Calculated properties

RPBE ΔSCF on r2SCAN+rVV10 geometries gives a Ge atom (bonded to 4 H) of intact adsorbed GeH4 on p(2×1)-O/Mo(110) (0.5 ML, threefold hollow) (at a coverage of 0.89/nm²) (remark: not checked against measurements; a 3p hole stands in for the 3d one; at best metastable, as a reacted form is lower) a Ge 3d5/2 BE shift from Ge with 4 bonded H neighbors in GeH4 vapor (WF of the adsorbate-free surface added) of -1.71 eV. RPBE ΔSCF on r2SCAN+rVV10 geometries predicts that a Ge atom (in GeH3; bonded to 3 H, and to 2 Ni of the surface) of reacted GeH4 (split into GeH3 (on Ni) and H (on Ni)) on bare NiAl(110) (coverage 1.08 per nm²) (remark: not checked against measurements; a 3p hole stands in for the 3d one; other products may be lower) has a Ge 3d5/2 BE shift from Ge with 4 bonded H neighbors in GeH4 vapor (WF of the adsorbate-free surface added) of -2.68 eV. r2SCAN ΔSCF on r2SCAN+rVV10 geometries predicts that a Ge atom (bonded to 2 Cl, and to O of the surface) of intact adsorbed GeCl2 on (101) face of alpha-cristobalite SiO2 carrying 4.9 hydroxyls per square nanometre as single silanols (at a coverage of 0.61/nm²) (remark: not checked against measurements; a 3p hole stands in for the 3d one) has a shift in Ge 3d5/2 core ionisation energy relative to germanium attached to 2 Cl in GeCl2 gas of -1.17 eV, a Ge 3d5/2 binding-energy shift excluding final-state relaxation, relative to Ge coordinated to 2 Cl in gaseous GeCl2 of -0.36 eV and a Ge 3d5/2 final-state shift (screening part only) vs. Ge bonded to 2 Cl in GeCl2(g) of -0.81 eV. r2SCAN ΔSCF on r2SCAN+rVV10 geometries predicts that a Ge atom (bonded to 4 Cl, and to O of the surface) of intact adsorbed GeCl4 on a-Al2O3 (7.2 OH/nm²) (at a coverage of 0.90/nm²) (remark: not checked against measurements; one small patch, and a learned potential made the glass; the surface is metastable, as it has a lower form; a 3p hole stands in for the 3d one; a bond of the surface opens) has a shift in Ge 3d5/2 core ionisation energy relative to germanium attached to 4 Cl in GeCl4 gas of -1.90 eV, a Ge 3d5/2 binding-energy shift excluding final-state relaxation, relative to Ge coordinated to 4 Cl in gaseous GeCl4 of -0.91 eV and a Ge 3d5/2 final-state shift (screening part only) vs. Ge bonded to 4 Cl in GeCl4(g) of -0.99 eV.